Simulation summary

r2SCAN+U gives CaMoO3 in P21/c an elastic stiffness constant C11 of 358 GPa, an elastic stiffness constant C12 of 91.7 GPa, an elastic stiffness constant C13 of 98.5 GPa, an elastic stiffness constant C22 of 257 GPa, an elastic stiffness constant C23 of 161 GPa and an elastic stiffness constant C33 of 300 GPa.
r2SCAN+SOC gives Ag5InF8 in C2/m a hole-band spin splitting of 0.00 meV, a valence-band spin-splitting constant of 0.00 eV Å, a SOC-induced conduction-band spin splitting of 0.00 meV and a linear spin-splitting coefficient of the conduction band of 0.00 eV Å.
r2SCAN gives In12GaSn3 in P4/mmm a 5s-projected electron count per In site in the occupied bands of 1.3, a centroid of the occupied In 5s PDOS (EF = 0) of -4.52 eV, a 5p-projected electron count per In site in the occupied bands of 1.7, a centroid of the occupied In 5p PDOS (EF = 0) of -3.77 eV, a 4s-projected electron count per Ga site in the occupied bands of 1.4 and a centroid of the occupied Ga 4s PDOS (EF = 0) of -4.89 eV.
r2SCAN+U shifted to the HSE06 gap gives CuCoCrF6 in P-31c a refractive index perpendicular to the c axis at 589 nm of 2.15 and a refractive index n in the crystallographic c direction at λ = 589 nm of 2.19.
r2SCAN gives Ti2WIn in P4/mmm an intraband plasma frequency of 3.78 eV, an RMS Fermi velocity of 3.95 ×10⁵ m/s, an electrical resistivity times electron MFP of 15.0 ×10⁻¹⁶ Ω m², a minimum plasma energy ħω_p of 3.48 eV, a largest principal plasma frequency of 3.92 eV and a product of resistivity and electron mean free path along the most favourable axis of 14.8 ×10⁻¹⁶ Ω m².
r2SCAN predicts that Rb2Li2HfO4 in C2/m has a ΔHf of -2.44 eV atom⁻¹.
HSE06 predicts that RbTlGeSe2S in C2/m has a calculated smallest direct band-gap energy Eg,dir of 2.55 eV, a calculated band gap including spin-orbit coupling of 2.20 eV and a calculated SOC-corrected minimum direct gap of 2.46 eV.
r2SCAN gives Pd2MnSi in Cmcm a net magnetization of 1.07 μB/atom.
r2SCAN+U gives K2Np(PO4)2 in P-3 a magnitude of the Np spin magnetic moment with spin-orbit coupling of 2.51 Bohr magnetons and a total spin magnetization with SOC of 2.87 μB per formula unit.
r2SCAN+rVV10 predicts that Ba5P2OS in Cmc21 has a B/G ratio of 2.21, a longitudinal acoustic velocity of 3.49 km/s, a transverse sound velocity of 1.85 km/s, an average sound velocity of 2.07 km/s, a Debye temperature of 196 K and an amorphous limit of the lattice thermal conductivity of 0.40 W/(m K).
r2SCAN gives Ti4PdIn5 in P4/mmm a 3d-projected electron count per Ti site in the occupied bands of 2.9, a centroid of the occupied Ti 3d PDOS (EF = 0) of -1.21 eV, a 4d-projected electron count per Pd site in the occupied bands of 9.4, a centroid of the occupied Pd 4d PDOS (EF = 0) of -3.19 eV, a 5s-projected electron count per In site in the occupied bands of 1.1 and a centroid of the occupied In 5s PDOS (EF = 0) of -6.31 eV.
r2SCAN+rVV10 gives Ba5As3H in P63/mcm an electric field gradient Vzz at As of 6.14 ×10²¹ V/m², an EFG asymmetry (As) of 0.13, a modulus of the arsenic nuclear quadrupole coupling e²Qq/h of 46.2 MHz, a highest nuclear quadrupole resonance frequency of arsenic of 23.1 MHz, an electric field gradient Vzz at H of 0.034 ×10²¹ V/m² and an EFG asymmetry (H) of 0.00.
r2SCAN predicts that TaFe4 in I4/m (remark: metallic, and in good metals electrons carry most of the heat) has a B/G ratio of 2.74, a longitudinal acoustic velocity of 5.06 km/s, a transverse sound velocity of 2.51 km/s, an average sound velocity of 2.81 km/s, a Debye temperature of 358 K and an amorphous limit of the lattice thermal conductivity of 1.0 W/(m K).
r2SCAN gives AgZn3Al3 in P63/m an average Bader volume per Ag atom of 19.3 Å3, an average Bader volume per Zn atom of 15.6 Å3 and an average Bader volume per Al atom of 14.3 Å3.
r2SCAN gives La6CoRuIn2 in Fm-3m an elastic stiffness constant C11 of 70.6 GPa, an elastic stiffness constant C12 of 36.4 GPa and an elastic stiffness constant C44 of 20.7 GPa.
r2SCAN gives Ti5Pd4Zn in Pmmm a DOS at the Fermi level of 0.78 per eV per atom.